We ran r2SCAN+rVV10 on K2P7I11 (P1) and found that its ΔH_f is -0.32 eV atom⁻¹.